When a free-standing Hf0.5Zr0.5O2 slab (parent phase: tetragonal P42/nmc, orientation: (001), cation layers: 6) (indexed on a 3.6 × 3.6 × 5.2 Å cell, Hf and Zr in alternate planes, with 1 × (O replaced by 2 F) on each face per 26 Å² cell) is calculated with r2SCAN on r2SCAN+rVV10 geometries (remark: not checked against measurements; the film left that phase as it relaxed, and what it became depends on the search; the bare film is only metastable), the reaction energy relative to the bare film per O replaced by 2 F, consuming HF and releasing H2O (negative if favorable) is -2.892 eV.
We ran r2SCAN on solute Li atoms in divanadium nitride (V2N) [#162] (rich limits set by the pure elements or spontaneous vacancies, ignoring other compounds) (remark: this method missed its lab check; this route is in doubt) and found that its activation energy for V-vacancy-mediated diffusion at equilibrium under V-rich conditions, referenced to the most stable site is 5.21 eV and its equilibrium activation energy Q for diffusion via V vacancies in the N-rich limit, measured from its lowest-energy site is 3.57 eV.
We ran PBEsol on r2SCAN geometries on Re migration by the vacancy mechanism in Os [P63/mmc] (on Os's site, paired with a vacancy of Os) (remark: not checked against measurements) and found that its barrier to migration parallel to the (001) plane is 3.27 eV, its upper bound on the 3D migration barrier is 3.42 eV, its energy of the highest solute–vacancy exchange transition state above the lowest-energy solute–vacancy pair is 3.15 eV and its solute–vacancy binding energy (positive = attractive) is -0.02 eV.
When the (P_{Si} + Mg_{Si}) complex in 4H-silicon carbide (in its lowest form at each charge) is calculated with HSE06 (remark: not checked against measurements), the relaxation volume in charge state -1 with the Fermi level at the valence band maximum is 4.9 Å^3, the defect relaxation volume in charge state -1 at EF = E_CBM is 4.5 Å^3, the linear strain dependence of the formation energy under in-plane biaxial tension on (001), defect charge -1, Fermi level pinned at the valence band edge is -119 meV/%, the strain derivative of the defect formation energy for uniaxial stress along [100] (tensile strain positive), charge state -1, EF at the VBM, minimum over defect orientations is -61 meV/% and the max ∂E_form/∂ε for [100] uniaxial stress, tension positive, maximum taken over orientations, charge state q = -1, εF = VBM is -40 meV/%.
We ran r2SCAN on HSE06 geometries on the Zn_{Y} defect in bixbyite yttrium oxide (charge +1, spin 1, on the Y site with 6 O at a mean 2.28 Å, about C2 symmetry, nucleus: Y with 6 O at 2.24 to 2.33 Å, 2.26 Å from the atom with the most spin, mean of 2 alike) (remark: a lower, rearranged state exists) and found that its Voronoi spin population of the atom is -0.013 electrons.
We ran r2SCAN on iron diffusing by the vacancy mechanism in hafnium carbide (HfC) [#225] (on Hf's site, paired with a vacancy of Hf, rich limits set by the pure elements or spontaneous vacancies, ignoring other compounds) (remark: this method missed its lab check; a lower path may be missing; diffusion in real samples may be far faster) and found that its Q with thermal equilibrium vacancies (Hf-rich limit) is 11.57 eV and its Q with thermal equilibrium vacancies (C-rich limit) is 10.12 eV.
We ran ωB97M-V/C-PCM//B3LYP-D4 with no outer waters on the aqueous reaction [Ge(OH)5]⁻ + C7H6O3 → [Ge(C7H4O3)(OH)3]⁻ + 2 H2O (ligand, in any protonation state: salicylate) (remark: not checked against measurements, and ωB97M-V/SMD's mean absolute error on binding constants is 9.3 log units) and found that its log K at 25 °C is 7.7.
We ran HSE06 on r2SCAN geometries on a Ga atom (bonded to 4 O; 3.57 Å from the defect) at an O vacancy holding two H (charge +2; as one H on metal and a hydroxyl; the missing O was bonded to 2 Ga and 1 Zn; nearest metals Ga at 1.8 Å, Ga at 1.9 Å, Zn at 2.6 Å, Ga at 2.9 Å and Ga at 3.7 Å) in amorphous In-Ga-Zn-O (In:Ga:Zn = 1:4:1) (remark: such values missed their lab check; a learned potential made the glass) and found that its ⁷¹Ga quadrupolar coupling constant C_Q is 19.6 MHz.
When the reaction Ru(cymene)(chd)* + O* → Ru(cyclo[C(C(CH3)2)CHCHC(CH3)CHCH])(chd)* + OH* on Ru(10-11) (chd: 1,3-cyclohexadiene, cymene: p-cymene) is calculated with rev-vdW-DF2 (remark: this method puts whole depositions too far uphill; an adsorbate's ring lies on the surface, and has nearly left its metal), the reaction energy E_rxn, non-interacting separate adsorbates is -3.00 eV.
We ran HSE06 ΔSCF on r2SCAN+rVV10 geometries on a surface Ga atom (bonded to 5 O, and to C of the adsorbate; 1.6 Å below the adsorbate-free surface's top heavy atom) beside the adsorbed product of the step O-GaMe2* → O-Ga(CH2)* + CH4 (earlier: GaMe3 binds at O-H and loses Me as CH4) on hydroxylated (010) surface of β-Ga2O3 with OH densities of 5.8 nm⁻² (terminal) and 5.8 nm⁻² (bridging) (coverage 0.73 per nm²) (remark: its lab check passed, but had no case like this; the product may have lower forms) and found that its Ga 2p3/2 core-level shift with respect to the substrate line is -0.35 eV.
When the reaction Ti(CH3)2Cp2(g) + 1/3 Si3H8(g) → TiSi(s) + 16/7 CpH(g) + 4/3 H2(g) + 4/7 CH4(g) is calculated with rev-vdW-DF2 (remark: this method missed its lab check, putting depositions too far uphill), the ΔE_elec of reaction is 0.45 eV, the reaction free energy at 200 °C with each gas at 1 bar is -1.44 eV, the reaction free energy at 300 °C with each gas at 1 bar is -1.81 eV and the reaction free energy at 400 °C with each gas at 1 bar is -2.16 eV.
We ran r2SCAN on the Be_{Al} defect in ScAl [#221] (rich limits set by the pure elements or spontaneous vacancies, ignoring other compounds) (remark: not checked against measurements) and found that its dissolution energy of Be from bulk Be (Sc-rich) is -0.23 eV and its dissolution energy of Be from bulk Be (Al-rich) is 0.75 eV.
We ran harmonic transition-state theory on rev-vdW-DF2 on the reaction NiCp2* → Ni(Cp)* + (Cp)* on Ni/Si-terminated NiSi(111) precovered with 5.2 Cl per nm² (1.54 nm² cell) (remark: this method missed its lab check on clean surfaces' barriers; the layer rearranges into a higher form than its reference, and a lower one may exist; the search may have missed a lower arrangement of the layer; any barrier to entering the layer is left out; DFT didn't follow the whole path; may be too fast, as any rise to the separated fragments isn't counted) and found that its log₁₀ of the reaction probability per gas-surface collision at 300 °C, without blocking by the layer is -9.1.
We ran DD-r2SCAN on the (Y_{Hf} + P_{Si}) complex in zircon-type hafnium silicate (in its lowest form at each charge) (remark: the supercell may bias an open shell's anisotropy; not checked against measurements) and found that its lowest diagonal component of the elastic dipole tensor in its principal axes, for charge state +1 and a Fermi level at the valence band edge (positive if it swells the crystal) is 6.7 eV, its elastic dipole tensor, middle principal component, q = +1, EF at VBM, positive if the defect expands the lattice is 11.3 eV and its largest elastic dipole eigenvalue at charge +1, Fermi energy at the valence-band maximum (positive if the lattice expands) is 17.1 eV.
We ran PBEsol on r2SCAN geometries on solute Bi atoms in titanium (Ti) [#194] (remark: the same calculation in r2SCAN missed its lab check on differences between solutes) and found that its activation energy for vacancy-mediated diffusion at equilibrium, referenced to the most stable site is 2.45 eV.
We ran transition-state theory on HSE06-D3(BJ)//r2SCAN+rVV10 with a ωB97M-V cluster correction on the reaction Si-O-H* + Ti(OMe)4 → Si-O-Ti(OMe)3* + MeOH (next cycle's ligand exchange; following O-H* + SiCl4 → O-SiCl3* + HCl and then O-SiCl3* + H2O → O-SiCl2(OH)* + HCl and then O-SiCl2(OH)* + H2O → O-SiCl(OH)2* + HCl and then O-SiCl(OH)2* + H2O → O-Si(OH)3* + HCl; the grafted Si is bonded to one O of the surface) on α-cristobalite SiO2(101) with 4.9 single silanols per nm² (1.63 nm² cell) (remark: r2SCAN+rVV10 missed its lab check on barriers; the products lie above the transition state) and found that its log10 of the first-order rate constant in s⁻¹ for barrier crossing from the adsorbed state at 100 °C is 10.4, its log10 of the first-order rate constant in s⁻¹ for barrier crossing from the adsorbed state at 200 °C is 11.0, its log10 of the first-order rate constant in s⁻¹ for barrier crossing from the adsorbed state at 300 °C is 11.3 and its log10 of the first-order rate constant in s⁻¹ for barrier crossing from the adsorbed state at 400 °C is 11.6.